Simulation summary

CaSnS3 (R-3) / r²SCAN / elastic tensor component C15 8.8 GPa
Ca₆Co₃FeO₁₂ (#5) / r2SCAN+U / elastic tensor component C11 259 GPa / elastic tensor component C12 84.0 GPa / elastic tensor component C13 112 GPa / elastic tensor component C22 245 GPa / elastic tensor component C23 85.1 GPa / elastic tensor component C33 243 GPa
C₁₁H₁₂ClN₃O (#2) / r2SCAN+rVV10 / elastic tensor component C24 3.9 GPa / elastic tensor component C25 -2.7 GPa / elastic tensor component C26 2.8 GPa / elastic tensor component C34 2.3 GPa / elastic tensor component C35 -9.5 GPa / elastic tensor component C36 -0.6 GPa
La4Bi2N2S (C2/m) / r2SCAN+rVV10 / elastic tensor component C46 -1.9 GPa